Relaxed structures from a DFT study of Mn substituting for Si at the Σ5 (310)[001] symmetric tilt grain boundary in fluorite CoSi2

They can include metastable forms and reference structures, such as a clean host or a free molecule. Learned potentials proposed many of the starting structures, and made any amorphous part.

A periodic cell (Co58MnSi115, net moment 2.7 μB), relaxed in r2SCAN with the first 30 atoms held:
174
Lattice="10.6311 0 0 0 8.4046 0 0 0 24.8159" pbc="T T T"
Co 2.725 0.786 0.029
Si 3.656 7.072 0.006
Co 8.019 0.847 0.064
Si 0.061 6.964 0.959
Si 1.296 2.67 1.147
Si 9.299 2.707 1.142
Si 6.72 2.503 1.173
Si 3.938 2.69 1.153
Co 5.468 6.508 1.215
Co 7.831 4.404 1.833
Si 4.041 0.046 1.969
Si 6.635 0.032 1.978
Si 9.235 0.237 1.963
Si 1.421 0.259 1.953
Co 2.629 4.325 1.968
Co 8.079 4.057 22.852
Si 1.355 8.123 22.975
Si 9.35 8.109 22.986
Si 1.401 2.174 23.518
Si 9.254 2.189 23.509
Co 5.449 6.568 23.541
Si 6.733 2.352 23.583
Si 3.936 2.537 23.591
Co 0.077 6.292 23.7
Co 10.608 3.738 24.37
Si 6.377 4.64 24.621
Co 4.04 4.792 24.641
Si 8.87 5.306 24.746
Si 1.798 5.151 24.792
Si 7.248 7.15 24.793
Co 5.315 1.774 2.72
Co 10.607 1.853 2.806
Si 1.358 5.994 2.812
Si 9.258 5.998 2.775
Si 3.979 5.965 2.876
Si 6.675 6.003 3.005
Si 9.232 3.528 3.614
Co 2.657 7.718 3.629
Si 1.346 3.505 3.663
Si 3.985 3.469 3.668
Si 6.612 3.479 3.653
Co 8 7.724 3.669
Co 10.6 5.188 4.437
Si 1.319 0.988 4.491
Si 4.003 0.977 4.497
Si 6.619 0.971 4.505
Si 9.307 1.002 4.507
Co 5.304 5.142 4.566
Co 2.673 2.641 5.345
Co 7.942 2.659 5.318
Si 1.321 6.863 5.312
Si 3.981 6.86 5.335
Si 9.303 6.869 5.34
Si 6.635 6.869 5.368
Si 9.279 4.349 6.135
Si 1.331 4.354 6.127
Co 5.305 0.139 6.204
Co 10.629 0.144 6.171
Si 3.984 4.304 6.226
Si 6.632 4.316 6.231
Si 1.336 1.817 7.019
Si 9.276 1.823 7.013
Co 2.653 6.018 7.003
Co 7.969 6.025 7.016
Si 3.974 1.81 7.082
Si 6.645 1.811 7.061
Co 0.001 3.524 7.794
Si 1.351 7.712 7.802
Si 9.264 7.728 7.815
Si 3.996 7.669 7.885
Si 6.616 7.671 7.898
Co 5.318 3.487 7.958
Si 9.361 5.257 8.649
Si 3.9 5.135 8.705
Si 6.728 5.134 8.706
Si 1.273 5.253 8.65
Co 2.626 0.932 8.769
Co 7.965 0.944 8.771
Si 9.324 2.64 9.446
Si 1.301 2.661 9.482
Co 10.627 7.094 9.531
Si 3.897 2.727 9.602
Co 5.312 6.708 9.624
Si 6.712 2.76 9.67
Si 3.986 0.017 10.357
Co 2.454 4.382 10.393
Co 8.216 4.365 10.369
Si 6.63 8.398 10.369
Si 1.307 0.317 10.601
Si 9.288 0.301 10.595
Co 5.289 1.731 11.093
Si 9.245 6.238 11.086
Si 1.371 6.256 11.086
Si 6.694 5.815 11.187
Si 3.877 5.967 11.183
Co 10.603 2.14 11.303
Co 0.019 4.717 11.962
Co 6.674 3.511 12.239
Mn 4.154 3.635 12.292
Si 3.507 1.274 12.381
Si 7.07 1.261 12.376
Si 1.754 3.21 12.368
Si 8.896 3.281 12.393
Co 2.641 7.612 12.437
Co 7.939 7.571 12.423
Si 10.603 1.459 13.371
Si 1.283 5.8 13.548
Co 5.308 1.728 13.621
Si 6.667 5.668 13.558
Si 3.867 5.84 13.589
Si 9.314 5.777 13.55
Si 9.184 8.19 14.344
Co 2.591 4.122 14.357
Co 8.029 4.08 14.378
Si 1.411 8.208 14.356
Si 4.021 8.33 14.38
Si 6.606 8.306 14.376
Co 5.311 6.586 15.133
Si 1.347 2.426 15.224
Si 9.283 2.413 15.241
Co 10.619 6.63 15.219
Si 6.664 2.441 15.269
Si 3.957 2.468 15.261
Co 2.652 0.706 16.042
Co 7.973 0.696 16.051
Si 1.32 4.931 16.076
Si 3.97 4.927 16.066
Si 6.654 4.925 16.069
Si 9.297 4.921 16.07
Co 0.003 3.221 16.892
Co 5.312 3.264 16.921
Si 1.333 7.433 16.908
Si 4.007 7.437 16.901
Si 6.618 7.43 16.888
Si 9.299 7.432 16.92
Si 1.336 1.544 17.74
Si 9.296 1.547 17.742
Si 3.994 1.553 17.73
Si 6.637 1.556 17.741
Co 7.955 5.769 17.75
Co 2.673 5.768 17.75
Si 1.348 4.063 18.561
Si 3.987 4.081 18.609
Si 6.637 4.086 18.601
Si 9.279 4.061 18.555
Co 0.01 8.275 18.578
Co 5.319 8.272 18.601
Co 2.667 2.373 19.421
Co 7.962 2.389 19.431
Si 1.339 6.591 19.436
Si 9.304 6.593 19.423
Si 3.991 6.594 19.468
Si 6.654 6.601 19.464
Si 1.359 0.68 20.246
Si 9.3 0.707 20.224
Co 10.615 4.879 20.22
Si 4.009 0.721 20.294
Si 6.634 0.721 20.282
Co 5.312 4.9 20.324
Si 1.281 3.161 21.06
Si 3.926 3.249 21.105
Si 6.689 3.25 21.118
Si 9.326 3.177 21.085
Co 2.67 7.448 21.175
Co 8.025 7.473 21.158
Si 1.322 5.748 21.851
Si 6.73 5.713 21.894
Si 9.329 5.73 21.915
Co 0 1.368 21.959
Co 5.314 1.629 22.035
Si 3.959 5.667 22.051
Co 2.458 4.041 22.773
Si 4.03 8.319 22.782
Si 6.657 8.32 22.752

A periodic cell (Co58MnSi115, net moment 4.2 μB), relaxed in r2SCAN with the first 30 atoms held:
174
Lattice="10.6311 0 0 0 8.4046 0 0 0 24.8159" pbc="T T T"
Co 2.725 0.786 0.029
Si 3.656 7.072 0.006
Co 8.019 0.847 0.064
Si 0.061 6.964 0.959
Si 1.296 2.67 1.147
Si 9.299 2.707 1.142
Si 6.72 2.503 1.173
Si 3.938 2.69 1.153
Co 5.468 6.508 1.215
Co 7.831 4.404 1.833
Si 4.041 0.046 1.969
Si 6.635 0.032 1.978
Si 9.235 0.237 1.963
Si 1.421 0.259 1.953
Co 2.629 4.325 1.968
Co 8.079 4.057 22.852
Si 1.355 8.123 22.975
Si 9.35 8.109 22.986
Si 1.401 2.174 23.518
Si 9.254 2.189 23.509
Co 5.449 6.568 23.541
Si 6.733 2.352 23.583
Si 3.936 2.537 23.591
Co 0.077 6.292 23.7
Co 10.608 3.738 24.37
Si 6.377 4.64 24.621
Co 4.04 4.792 24.641
Si 8.87 5.306 24.746
Si 1.798 5.151 24.792
Si 7.248 7.15 24.793
Co 5.314 1.778 2.723
Co 10.605 1.856 2.806
Si 1.358 5.996 2.818
Si 9.257 6.003 2.781
Si 3.974 5.973 2.877
Si 6.677 6.01 3.007
Si 9.235 3.534 3.622
Co 2.654 7.723 3.636
Si 1.34 3.513 3.666
Si 3.982 3.476 3.672
Si 6.612 3.487 3.66
Co 7.998 7.734 3.671
Co 10.601 5.198 4.448
Si 1.315 0.997 4.496
Si 3.997 0.989 4.499
Si 6.619 0.984 4.513
Si 9.304 1.013 4.512
Co 5.299 5.154 4.564
Co 2.662 2.654 5.35
Co 7.944 2.671 5.334
Si 1.323 6.872 5.328
Si 3.978 6.873 5.345
Si 9.305 6.888 5.342
Si 6.623 6.892 5.368
Si 1.327 4.369 6.146
Co 5.297 0.161 6.212
Co 10.627 0.16 6.179
Si 3.974 4.324 6.225
Si 6.633 4.341 6.228
Si 9.28 4.366 6.152
Si 1.321 1.842 7.032
Si 9.276 1.84 7.037
Co 2.661 6.034 7.033
Co 7.958 6.062 7.005
Si 3.954 1.826 7.084
Si 6.641 1.83 7.082
Co 0.004 3.551 7.834
Si 1.339 7.723 7.81
Si 9.258 7.754 7.838
Co 5.306 3.514 7.942
Si 3.983 7.714 7.896
Si 6.615 7.72 7.935
Si 9.356 5.293 8.628
Si 1.306 5.245 8.69
Si 3.941 5.181 8.732
Si 6.662 5.207 8.673
Co 2.58 0.962 8.793
Co 7.957 0.968 8.804
Si 3.91 2.703 9.534
Si 9.297 2.671 9.466
Co 0.005 7.087 9.547
Si 1.27 2.697 9.551
Si 6.675 2.743 9.677
Co 5.309 6.834 9.654
Co 8.122 4.427 10.272
Si 3.999 0.135 10.363
Co 2.552 4.354 10.463
Si 6.653 0.165 10.569
Si 1.28 0.309 10.629
Si 9.231 0.276 10.63
Si 1.387 6.245 11.087
Si 9.257 6.204 11.082
Co 5.22 1.887 11.181
Si 6.692 5.907 11.175
Si 3.902 6.073 11.186
Co 10.515 2.092 11.34
Co 0.103 4.667 11.95
Si 8.829 3.482 12.193
Co 6.54 3.638 12.172
Si 1.772 3.063 12.347
Si 4.189 3.789 12.262
Si 3.425 1.241 12.414
Co 7.929 7.483 12.447
Co 2.612 7.556 12.492
Mn 7.998 1.515 13.285
Si 10.604 1.439 13.409
Si 1.33 5.727 13.548
Si 9.346 5.672 13.541
Co 5.32 1.696 13.595
Si 6.691 5.673 13.558
Si 3.891 5.884 13.597
Co 2.728 4.034 14.269
Co 8.001 3.982 14.317
Si 9.239 8.038 14.348
Si 6.544 8.251 14.297
Si 1.376 8.156 14.38
Si 4.006 8.327 14.396
Co 5.316 6.569 15.139
Si 1.388 2.418 15.227
Co 0.011 6.524 15.214
Si 4.002 2.383 15.289
Si 6.612 2.431 15.289
Si 9.336 2.441 15.299
Co 7.994 0.692 15.937
Si 1.391 4.878 16.044
Co 2.639 0.68 16.053
Si 3.997 4.894 16.061
Si 6.663 4.9 16.053
Si 9.279 4.879 16.054
Co 0.042 3.224 16.894
Co 5.319 3.242 16.938
Si 1.331 7.397 16.902
Si 4.016 7.419 16.902
Si 6.642 7.433 16.857
Si 9.304 7.414 16.889
Si 1.344 1.527 17.749
Si 3.992 1.533 17.744
Si 6.666 1.526 17.712
Si 9.304 1.526 17.711
Co 2.691 5.744 17.735
Co 7.96 5.756 17.73
Si 9.295 4.053 18.55
Si 1.363 4.054 18.572
Si 3.997 4.062 18.616
Si 6.645 4.079 18.601
Co 0.002 8.258 18.558
Co 5.341 8.261 18.584
Co 2.67 2.358 19.428
Co 7.976 2.37 19.404
Si 1.349 6.579 19.424
Si 9.304 6.579 19.415
Si 4.001 6.586 19.461
Si 6.664 6.585 19.456
Si 1.354 0.663 20.241
Si 9.309 0.693 20.219
Co 10.621 4.874 20.221
Si 4.022 0.707 20.288
Si 6.641 0.714 20.276
Co 5.319 4.891 20.326
Si 1.283 3.152 21.063
Si 3.93 3.243 21.108
Si 6.701 3.238 21.107
Si 9.327 3.17 21.077
Co 2.677 7.441 21.169
Co 8.029 7.466 21.15
Si 1.325 5.749 21.851
Si 6.733 5.71 21.894
Si 9.331 5.725 21.913
Co 10.63 1.365 21.957
Co 5.32 1.625 22.032
Si 3.963 5.66 22.052
Si 6.66 8.316 22.749
Co 2.458 4.039 22.773
Si 4.031 8.317 22.78

A periodic cell (Co58MnSi115, net moment 3.6 μB), relaxed in r2SCAN with the first 30 atoms held:
174
Lattice="10.6311 0 0 0 8.4046 0 0 0 24.8159" pbc="T T T"
Co 2.725 0.786 0.029
Si 3.656 7.072 0.006
Co 8.019 0.847 0.064
Si 0.061 6.964 0.959
Si 1.296 2.67 1.147
Si 9.299 2.707 1.142
Si 6.72 2.503 1.173
Si 3.938 2.69 1.153
Co 5.468 6.508 1.215
Co 7.831 4.404 1.833
Si 4.041 0.046 1.969
Si 6.635 0.032 1.978
Si 9.235 0.237 1.963
Si 1.421 0.259 1.953
Co 2.629 4.325 1.968
Co 8.079 4.057 22.852
Si 1.355 8.123 22.975
Si 9.35 8.109 22.986
Si 1.401 2.174 23.518
Si 9.254 2.189 23.509
Co 5.449 6.568 23.541
Si 6.733 2.352 23.583
Si 3.936 2.537 23.591
Co 0.077 6.292 23.7
Co 10.608 3.738 24.37
Si 6.377 4.64 24.621
Co 4.04 4.792 24.641
Si 8.87 5.306 24.746
Si 1.798 5.151 24.792
Si 7.248 7.15 24.793
Co 5.314 1.776 2.721
Co 10.605 1.849 2.809
Si 1.355 5.992 2.819
Si 9.258 5.999 2.778
Si 3.975 5.971 2.876
Si 6.677 6.008 3.005
Si 9.236 3.528 3.614
Co 2.649 7.717 3.637
Si 1.336 3.509 3.661
Si 3.982 3.474 3.668
Si 6.612 3.484 3.655
Co 8.006 7.726 3.673
Co 10.595 5.191 4.441
Si 1.302 0.977 4.511
Si 3.992 0.982 4.488
Si 6.625 0.975 4.501
Si 9.318 0.993 4.53
Co 5.301 5.152 4.563
Co 2.652 2.646 5.336
Co 7.953 2.663 5.318
Si 1.311 6.859 5.33
Si 3.965 6.857 5.347
Si 6.643 6.873 5.371
Si 9.305 6.87 5.353
Si 1.314 4.356 6.145
Co 5.3 0.141 6.186
Co 10.625 0.117 6.221
Si 3.952 4.328 6.202
Si 6.656 4.343 6.211
Si 9.29 4.35 6.154
Si 1.319 1.812 7.018
Si 3.969 1.815 7.039
Si 6.636 1.824 7.044
Si 9.28 1.819 7.028
Co 2.62 6.025 7.034
Co 7.986 6.05 7.038
Co 0.008 3.513 7.814
Co 5.309 3.521 7.881
Si 1.294 7.676 7.927
Si 3.978 7.693 7.862
Si 6.613 7.696 7.885
Si 9.317 7.71 7.933
Co 2.62 0.952 8.728
Si 3.929 5.17 8.699
Si 6.659 5.181 8.68
Si 9.344 5.203 8.668
Co 7.946 0.97 8.754
Si 1.302 5.205 8.777
Si 1.284 2.659 9.529
Si 3.913 2.701 9.456
Si 9.304 2.68 9.478
Si 6.631 2.725 9.609
Co 5.283 6.815 9.611
Co 10.618 6.914 9.688
Co 8.077 4.366 10.333
Si 3.946 0.106 10.364
Si 6.567 0.116 10.366
Co 2.621 4.3 10.424
Si 1.348 0.207 10.484
Si 9.232 0.282 10.486
Co 5.158 1.87 11.137
Si 3.802 6.093 11.127
Si 9.036 6.237 11.062
Si 6.577 5.857 11.189
Co 10.558 2.044 11.298
Co 10.625 4.795 11.743
Si 4.267 3.806 12.21
Si 1.701 3.223 12.275
Si 8.888 3.344 12.313
Co 6.595 3.626 12.25
Si 3.361 1.315 12.397
Si 6.952 1.366 12.403
Mn 0.014 7.729 12.401
Co 7.869 7.663 12.438
Co 2.623 7.595 12.459
Si 10.567 1.573 13.424
Si 1.361 5.633 13.395
Si 9.345 5.656 13.5
Co 5.15 1.9 13.621
Si 6.693 5.75 13.562
Si 3.894 5.924 13.556
Co 2.813 3.981 14.22
Co 7.987 4.086 14.357
Si 1.48 8.219 14.394
Si 9.123 8.196 14.369
Si 4.006 8.38 14.377
Si 6.561 8.377 14.373
Co 0.029 6.6 15.061
Co 5.303 6.635 15.125
Si 1.404 2.417 15.212
Si 9.228 2.427 15.252
Si 6.635 2.458 15.274
Si 3.973 2.416 15.418
Co 7.945 0.702 16.045
Si 1.38 4.911 15.952
Si 4.01 4.93 16.046
Si 9.306 4.931 16.027
Co 2.657 0.695 16.089
Si 6.647 4.948 16.068
Co 0.03 3.239 16.822
Si 9.326 7.428 16.85
Si 1.314 7.406 16.864
Si 4.012 7.434 16.915
Si 6.622 7.432 16.899
Co 5.33 3.281 16.975
Si 1.325 1.551 17.741
Si 9.31 1.556 17.717
Co 2.658 5.75 17.696
Co 7.988 5.779 17.724
Si 4.004 1.548 17.785
Si 6.644 1.559 17.756
Si 1.338 4.062 18.541
Si 9.309 4.058 18.524
Co 0.007 8.262 18.539
Si 3.976 4.091 18.621
Si 6.669 4.108 18.613
Co 5.325 8.265 18.608
Co 2.652 2.377 19.426
Co 7.986 2.394 19.422
Si 1.345 6.584 19.413
Si 3.979 6.585 19.448
Si 9.312 6.594 19.415
Si 6.671 6.598 19.456
Si 1.347 0.67 20.234
Si 9.313 0.701 20.209
Co 10.619 4.879 20.21
Si 4.008 0.721 20.3
Si 6.646 0.726 20.281
Co 5.315 4.907 20.323
Si 1.277 3.162 21.064
Si 9.334 3.178 21.084
Si 3.927 3.251 21.106
Si 6.695 3.25 21.112
Co 2.669 7.444 21.165
Co 8.034 7.474 21.154
Si 1.321 5.748 21.844
Si 6.736 5.717 21.894
Si 9.332 5.728 21.91
Co -0.001 1.366 21.956
Co 5.316 1.63 22.033
Si 3.958 5.667 22.052
Si 6.659 8.319 22.749
Co 2.457 4.043 22.775
Si 4.029 8.316 22.779

A periodic cell (Co58MnSi115, net moment 3.8 μB), relaxed in r2SCAN with the first 30 atoms held:
174
Lattice="10.6311 0 0 0 8.4046 0 0 0 24.8159" pbc="T T T"
Co 2.725 0.786 0.029
Si 3.656 7.072 0.006
Co 8.019 0.847 0.064
Si 0.061 6.964 0.959
Si 1.296 2.67 1.147
Si 9.299 2.707 1.142
Si 6.72 2.503 1.173
Si 3.938 2.69 1.153
Co 5.468 6.508 1.215
Co 7.831 4.404 1.833
Si 4.041 0.046 1.969
Si 6.635 0.032 1.978
Si 9.235 0.237 1.963
Si 1.421 0.259 1.953
Co 2.629 4.325 1.968
Co 8.079 4.057 22.852
Si 1.355 8.123 22.975
Si 9.35 8.109 22.986
Si 1.401 2.174 23.518
Si 9.254 2.189 23.509
Co 5.449 6.568 23.541
Si 6.733 2.352 23.583
Si 3.936 2.537 23.591
Co 0.077 6.292 23.7
Co 10.608 3.738 24.37
Si 6.377 4.64 24.621
Co 4.04 4.792 24.641
Si 8.87 5.306 24.746
Si 1.798 5.151 24.792
Si 7.248 7.15 24.793
Co 5.316 1.776 2.718
Co 10.607 1.854 2.804
Si 1.36 5.998 2.811
Si 9.258 6.003 2.771
Si 3.975 5.971 2.874
Si 6.682 6.011 3.002
Si 6.612 3.486 3.648
Si 9.237 3.537 3.61
Co 2.656 7.719 3.632
Si 1.34 3.513 3.657
Si 3.99 3.477 3.661
Co 8.004 7.729 3.67
Co 10.6 5.202 4.433
Si 1.318 0.991 4.492
Si 4 0.985 4.489
Si 6.626 0.98 4.5
Si 9.309 1.006 4.506
Co 5.307 5.153 4.558
Co 2.67 2.655 5.328
Co 7.948 2.673 5.311
Si 1.322 6.871 5.326
Si 3.98 6.867 5.337
Si 9.304 6.876 5.347
Si 6.642 6.877 5.37
Si 1.332 4.368 6.119
Si 9.288 4.364 6.139
Co 10.627 0.143 6.177
Co 5.308 0.152 6.192
Si 3.973 4.326 6.208
Si 6.65 4.341 6.217
Si 1.326 1.833 6.996
Si 3.975 1.83 7.05
Si 6.64 1.831 7.047
Si 9.284 1.831 6.991
Co 2.649 6.029 7.02
Co 7.98 6.042 7.03
Co 0.013 3.538 7.788
Co 5.321 3.527 7.915
Si 1.327 7.72 7.86
Si 3.991 7.692 7.86
Si 6.623 7.694 7.887
Si 9.286 7.739 7.856
Co 2.624 0.975 8.71
Co 7.96 0.974 8.746
Si 1.299 5.232 8.682
Si 3.935 5.173 8.703
Si 6.72 5.162 8.713
Si 9.356 5.251 8.67
Si 9.294 2.678 9.369
Si 1.286 2.677 9.518
Si 3.901 2.716 9.494
Si 6.664 2.75 9.633
Co 5.326 6.783 9.627
Co 10.619 7.009 9.583
Si 4.003 0.12 10.286
Si 6.622 0.1 10.378
Co 8.196 4.338 10.402
Co 2.549 4.37 10.436
Si 9.293 0.308 10.556
Mn 1.342 0.42 10.873
Co 5.209 1.851 11.129
Si 1.434 6.28 11.126
Si 9.194 6.266 11.132
Si 6.686 5.849 11.19
Si 3.927 6.038 11.181
Co 10.392 2.28 11.307
Co 0.021 4.741 11.917
Si 4.213 3.722 12.179
Si 3.385 1.186 12.344
Si 1.717 3.08 12.251
Co 6.577 3.628 12.271
Si 6.955 1.339 12.431
Co 7.86 7.619 12.447
Si 8.809 3.341 12.477
Co 2.708 7.449 12.613
Si 10.525 1.43 13.323
Co 5.117 1.891 13.618
Si 1.337 5.664 13.554
Si 6.681 5.735 13.582
Si 9.336 5.737 13.561
Si 3.936 5.815 13.623
Co 2.779 3.917 14.208
Co 7.973 4.108 14.418
Si 9.192 8.146 14.353
Si 1.393 8.157 14.369
Si 3.994 8.347 14.408
Si 6.562 8.346 14.384
Si 1.34 2.368 15.168
Si 9.246 2.417 15.223
Co 0.019 6.552 15.209
Co 5.308 6.605 15.168
Si 6.62 2.442 15.275
Si 3.944 2.375 15.426
Co 7.957 0.689 16.03
Si 1.385 4.853 16.005
Co 2.612 0.668 16.086
Si 3.994 4.893 16.06
Si 6.632 4.926 16.114
Si 9.282 4.906 16.088
Co 0.019 3.203 16.837
Si 1.314 7.388 16.918
Si 3.992 7.417 16.92
Si 6.628 7.421 16.914
Si 9.303 7.419 16.899
Co 5.307 3.245 16.982
Si 6.641 1.538 17.75
Si 9.296 1.534 17.724
Co 2.668 5.721 17.722
Si 1.317 1.53 17.754
Si 3.979 1.519 17.785
Co 7.964 5.762 17.77
Si 9.298 4.038 18.539
Si 1.332 4.038 18.551
Si 3.976 4.067 18.64
Si 6.648 4.083 18.623
Co 5.315 8.254 18.611
Co 10.629 8.259 18.578
Co 2.648 2.361 19.437
Co 7.973 2.377 19.428
Si 1.343 6.57 19.424
Si 9.304 6.584 19.432
Si 3.979 6.572 19.46
Si 6.654 6.59 19.479
Si 9.3 0.697 20.229
Co 10.614 4.867 20.215
Si 1.348 0.661 20.252
Si 4.005 0.711 20.307
Si 6.635 0.713 20.284
Co 5.308 4.892 20.338
Si 1.274 3.157 21.07
Si 3.919 3.24 21.113
Si 6.693 3.242 21.118
Si 9.326 3.17 21.087
Co 2.669 7.434 21.172
Co 8.026 7.467 21.166
Si 1.316 5.741 21.848
Si 6.732 5.707 21.902
Si 9.332 5.724 21.915
Co 10.628 1.366 21.962
Co 5.314 1.626 22.036
Si 3.956 5.659 22.061
Co 2.454 4.039 22.779
Si 4.027 8.314 22.782
Si 6.656 8.321 22.756

A periodic cell (Co58MnSi115, net moment 3.4 μB), relaxed in r2SCAN with the first 30 atoms held:
174
Lattice="10.6311 0 0 0 8.4046 0 0 0 24.8159" pbc="T T T"
Co 2.725 0.786 0.029
Si 3.656 7.072 0.006
Co 8.019 0.847 0.064
Si 0.061 6.964 0.959
Si 1.296 2.67 1.147
Si 9.299 2.707 1.142
Si 6.72 2.503 1.173
Si 3.938 2.69 1.153
Co 5.468 6.508 1.215
Co 7.831 4.404 1.833
Si 4.041 0.046 1.969
Si 6.635 0.032 1.978
Si 9.235 0.237 1.963
Si 1.421 0.259 1.953
Co 2.629 4.325 1.968
Co 8.079 4.057 22.852
Si 1.355 8.123 22.975
Si 9.35 8.109 22.986
Si 1.401 2.174 23.518
Si 9.254 2.189 23.509
Co 5.449 6.568 23.541
Si 6.733 2.352 23.583
Si 3.936 2.537 23.591
Co 0.077 6.292 23.7
Co 10.608 3.738 24.37
Si 6.377 4.64 24.621
Co 4.04 4.792 24.641
Si 8.87 5.306 24.746
Si 1.798 5.151 24.792
Si 7.248 7.15 24.793
Co 5.314 1.776 2.717
Co 10.605 1.857 2.803
Si 1.358 5.999 2.809
Si 9.255 6.006 2.768
Si 3.97 5.972 2.871
Si 6.681 6.011 3.001
Si 6.606 3.488 3.644
Si 9.233 3.539 3.608
Co 2.656 7.721 3.631
Si 1.337 3.516 3.656
Si 3.986 3.476 3.662
Co 7.997 7.73 3.669
Co 10.595 5.205 4.431
Si 1.317 0.994 4.485
Si 3.995 0.987 4.489
Si 6.618 0.981 4.501
Si 9.297 1.013 4.496
Co 5.301 5.153 4.553
Co 2.667 2.657 5.334
Co 7.934 2.678 5.309
Si 1.319 6.874 5.317
Si 3.979 6.87 5.338
Si 9.293 6.881 5.346
Si 6.627 6.883 5.366
Si 1.338 4.384 6.108
Si 9.262 4.381 6.123
Co 5.299 0.155 6.197
Co 10.618 0.152 6.161
Si 3.971 4.33 6.21
Si 6.635 4.345 6.224
Si 1.32 1.832 6.992
Si 6.626 1.84 7.048
Si 9.27 1.836 6.985
Co 2.656 6.037 7.023
Co 7.953 6.055 7.03
Si 3.967 1.827 7.059
Co 0.001 3.562 7.751
Si 1.323 7.721 7.81
Si 9.262 7.754 7.837
Co 5.306 3.531 7.925
Si 3.989 7.698 7.88
Si 6.601 7.701 7.904
Co 2.6 0.951 8.745
Si 3.921 5.172 8.731
Si 6.701 5.17 8.723
Si 1.286 5.251 8.666
Si 9.343 5.264 8.653
Co 7.934 0.983 8.758
Si 9.268 2.692 9.333
Si 1.317 2.709 9.407
Si 3.903 2.71 9.502
Co 10.621 7.051 9.534
Si 6.642 2.761 9.659
Co 5.302 6.789 9.664
Si 3.956 0.107 10.341
Si 6.608 0.106 10.388
Co 8.201 4.347 10.398
Si 9.296 0.316 10.546
Co 2.51 4.34 10.463
Si 1.235 0.328 10.556
Co 5.17 1.835 11.15
Co 10.529 2.288 11.119
Si 1.325 6.209 11.11
Si 9.26 6.227 11.118
Si 6.718 5.883 11.19
Si 3.845 6.075 11.195
Co 0.009 4.642 12.005
Co 6.575 3.635 12.234
Si 4.203 3.749 12.213
Si 3.363 1.254 12.399
Si 6.97 1.36 12.431
Si 1.72 3.104 12.445
Si 8.834 3.208 12.448
Co 2.482 7.602 12.502
Co 8.024 7.685 12.457
Mn 0.014 1.175 13.119
Co 5.143 1.9 13.638
Si 1.316 5.677 13.584
Si 6.703 5.716 13.568
Si 9.332 5.723 13.585
Si 3.881 5.926 13.578
Co 2.826 4.012 14.275
Co 7.981 4.056 14.389
Si 9.252 8.14 14.448
Si 3.983 8.377 14.401
Si 6.607 8.358 14.375
Si 1.374 8.144 14.487
Si 1.351 2.339 15.115
Si 9.313 2.329 15.129
Co 5.318 6.638 15.109
Si 6.648 2.425 15.309
Co 0.018 6.498 15.275
Si 3.95 2.397 15.443
Si 1.424 4.836 16.035
Co 2.647 0.667 16.113
Co 7.967 0.675 16.057
Si 4.033 4.923 16.073
Si 6.634 4.925 16.082
Si 9.262 4.856 16.08
Co 0.031 3.178 16.79
Si 1.333 7.383 16.945
Si 4.019 7.416 16.922
Si 6.627 7.415 16.907
Si 9.304 7.4 16.928
Co 5.327 3.254 16.995
Si 9.309 1.533 17.723
Co 2.695 5.729 17.742
Si 1.326 1.525 17.756
Si 3.998 1.526 17.797
Si 6.653 1.534 17.759
Co 7.955 5.744 17.758
Si 1.335 4.031 18.534
Si 9.314 4.023 18.518
Si 3.984 4.063 18.648
Si 6.658 4.079 18.639
Co 5.329 8.249 18.617
Co 0.004 8.256 18.596
Co 2.649 2.36 19.441
Co 7.986 2.375 19.433
Si 1.351 6.567 19.433
Si 9.302 6.574 19.428
Si 3.992 6.574 19.479
Si 6.662 6.582 19.48
Si 9.303 0.693 20.235
Co 10.618 4.86 20.201
Si 1.355 0.659 20.262
Si 4.01 0.708 20.307
Si 6.644 0.712 20.288
Co 5.314 4.887 20.346
Si 1.277 3.156 21.07
Si 3.921 3.239 21.116
Si 6.7 3.237 21.12
Si 9.332 3.171 21.088
Co 2.673 7.433 21.18
Co 8.03 7.462 21.165
Si 1.313 5.736 21.846
Si 6.737 5.707 21.905
Si 9.338 5.72 21.91
Co -0.001 1.369 21.964
Co 5.317 1.624 22.037
Si 3.957 5.656 22.064
Co 2.453 4.04 22.78
Si 4.028 8.316 22.786
Si 6.659 8.319 22.755
